Simulation summary

r2SCAN+rVV10 predicts that C₁₈H₂₀Cl₆N₂O₂Pt in P1̄ has a C24 of 2.0 GPa, a C25 of -0.9 GPa, a C26 of 2.2 GPa, a C34 of -4.5 GPa, a C35 of 0.1 GPa and a C36 of 3.6 GPa. r2SCAN+rVV10 predicts that C₂₈H₁₆Cd₂N₄O₈ in P1̄ has a C24 of -22.8 GPa, a C25 of 9.6 GPa, a C26 of -24.7 GPa, a C34 of -6.8 GPa, a C35 of -0.1 GPa and a C36 of -5.5 GPa. r2SCAN meta-GGA predicts that Mg₇Mn in P6̄m2 has a C11 of 77.8 GPa, a C12 of 30.5 GPa, a C13 of 19.1 GPa, a C33 of 87.2 GPa and a C44 of 29.6 GPa. r2SCAN meta-GGA gives W₂NiRu in P4/mmm a C11 of 397 GPa, a C12 of 307 GPa, a C13 of 218 GPa, a C33 of 468 GPa, a C44 of 178 GPa and a C66 of 239 GPa.